DFT results

r2SCAN+rVV10 predicts that ordered HfSnS1.5Te1.5Se in #6 (remark: doubtful: it includes the strain energy of another functional's geometry) has a formation energy of -0.85 eV/atom.
DFT-PBE predicts that ordered Ga0.5Al0.5B2As3 in #8 has a formation energy of 0.02 eV/atom.
PBE+D3(BJ) gives ordered BeCd0.5Zn0.5Te2 in #8 a formation energy of -0.30 eV/atom.
DFT-PBE predicts that PdNiGeSi in #25 has a formation energy of -0.32 eV/atom.
DFT-PBE gives scandium aluminate in #155 a formation energy of -3.17 eV/atom.
DFT (LDA) predicts that lithium nitride hydride in #88 (remark: doubtful: it includes the strain energy of another functional's geometry) has a formation energy of -0.58 eV/atom.
DFT-PBE predicts that antifluorite K2O in Fm-3m (remark: doubtful: it includes the strain energy of another functional's geometry) has a formation energy of -1.02 eV/atom. When it is measured, the formation enthalpy is -361.5 kJ/mol (298 K).
r2SCAN+rVV10 gives RuNi in P4/mmm (remark: doubtful: it includes the strain energy of another functional's geometry) a formation energy of 0.19 eV/atom.
DFT (LDA) predicts that α-gallium oxide (remark: doubtful: it includes the strain energy of another functional's geometry) has a formation energy of -2.19 eV/atom. In the lab, Ga2O3 (C2/m) shows a formation enthalpy of -1089 kJ/mol (298.15 K).
DFT (r2SCAN) gives Cu2Ag4GaSn in Amm2 a formation energy of 0.08 eV/atom.
PBE+D3(BJ) gives Ga2Al4P3Sb3 in Pm a formation energy of -0.22 eV/atom.
DFT (LDA) gives α-PbO2-type germanium dioxide (remark: doubtful: it includes the strain energy of another functional's geometry) a formation energy of -1.95 eV/atom. Measurements on GeO2 (phase not stated) find a formation enthalpy of -128.6 kcal/mol (298 K).
DFT-PBEsol predicts that ordered Ta0.25Nb0.75N in #187 has a formation energy of -1.34 eV/atom.
AM05 gives tetragonal WSi2 in I4/mmm (remark: doubtful: it includes the strain energy of another functional's geometry) a formation energy of -0.50 eV/atom. Experimentally, it has a formation enthalpy of -22.4 kcal/mol, or -0.324 eV/atom (tetragonal).
DFT-PBE gives Bi3Se2S in #164 (remark: doubtful: it includes the strain energy of another functional's geometry) a formation energy of -0.16 eV/atom.
PBE+D3(BJ) gives a sheet of ScNbPTe2 in R3m (1 layer) a formation energy of -0.82 eV/atom.
DFT (LDA) gives SnPbCr2O8 in #71 (remark: doubtful: it includes the strain energy of another functional's geometry) a formation energy of -1.80 eV/atom.
DFT-PBE predicts that Hf4CN in #65 has a formation energy of -0.95 eV/atom.
PBE+D3(BJ) gives a two-dimensional crystal of BiSbI6 in #146 (1-layer-thick film) a formation energy of -0.65 eV/atom.
DFT-PBE predicts that L10 NiCu (remark: doubtful: it includes the strain energy of another functional's geometry) has a formation energy of 0.08 eV/atom.
PBE+D3(BJ) gives ordered Zr0.5Ti0.5SSe in #6 a formation energy of -1.38 eV/atom.
DFT (r2SCAN) predicts that indium phosphide (remark: doubtful: it includes the strain energy of another functional's geometry) has a formation energy of -0.37 eV/atom. Experimentally, it has a formation enthalpy of -88.7 kJ/mol (298 K).
DFT (LDA) gives HfZrCoNi3Si4 in #3 (remark: doubtful: it includes the strain energy of another functional's geometry) a formation energy of -0.87 eV/atom.
MACE-MPA-0 (machine-learned potential) predicts that MgZnGeO4 in Imma has a formation energy of -2.03 eV/atom.
BLYP predicts that HfGeZrTiO8 in #82 has a formation energy of -3.10 eV/atom.
PET-MAD-S 1.6 (machine-learned potential) predicts that TiWN in #156 has a formation energy of -0.86 eV/atom.
DFT-PBE predicts that PtPdSi in #119 has a formation energy of -0.63 eV/atom.
DFT-PBEsol predicts that Ni3Zn3Ge2 in #25 has a formation energy of -0.12 eV/atom.
PW91 gives hexagonal dinickel phosphide a formation energy of -0.49 eV/atom. Measurements on it find a formation enthalpy of -44.17 kcal/mol, or -0.6385 eV/atom (298 K).
DFT (LDA) gives NiZnSn2 in P-3m1 (remark: doubtful: it includes the strain energy of another functional's geometry) a formation energy of -0.10 eV/atom.
r2SCAN+SOC gives MoW3Ge4Si4 in I4mm (remark: doubtful: it includes the strain energy of another functional's geometry) a formation energy of -0.10 eV/atom.
DFT-PBEsol predicts that berlinite-type gallium phosphate (remark: doubtful: it includes the strain energy of another functional's geometry) has a formation energy of -2.08 eV/atom. In experiments on it, the formation enthalpy is -1413 kJ/mol (trigonal).